Simulation summary

HISS predicts that cubic NbRuNiAl (F-43m, no. 216) has a volume per atom of 13.8 Å³ per atom.
PET-OMat-S (machine-learned potential) gives cubic ScHfAl4 (F-43m, no. 216) a volume per atom of 17.7 Å³ per atom.
GGA-PBEsol predicts that monoclinic Cu10SnGe (C2/m, no. 12) (under 3 GPa) has a volume per atom of 12.2 Å³ per atom.
PET-MAD-S 1.6+D3(BJ) (machine-learned potential) gives PbCd4Te2Se3 (Cm) a volume per atom of 31.8 Å³ per atom.